Simulation summary

DFT (PBEsol) gives TaNiB (Pnma) a bulk modulus of 293 GPa.
r2SCAN meta-GGA predicts that Li2BeTiO4 (No. 82) has a bulk modulus of 101 GPa.